Crystal; Symmetry; observed; Functional; Bulk modulus [GPa]
CdBi2O6; P-31m; -; r²SCAN; 108
MoRu5Si4; P4/mmm; -; HSE06; 299
trigonal NaInSnF6; P312, No. 149; -; PBEsol; 23
orthorhombic ZnGa2Po4; Ama2, No. 40; -; PET-MAD-S 1.6 (machine-learned potential); 31
hexagonal UCuGa; P-62m, No. 189; -; PBEsol; 117
monoclinic K2Hg2STeSe; Cm, No. 8; -; MACE-MPA-0 (machine-learned potential); 14
orthorhombic Ta2Nb3Pt; Cmmm, No. 65; -; HSE06; 213
rhombohedral BaSnO3; R-3, No. 148; BaSnO3 (cubic, Pm-3m): bulk modulus 145.87 GPa (ceramic, 298 K, about 95% dense, derived from measured E and G); r²SCAN; 104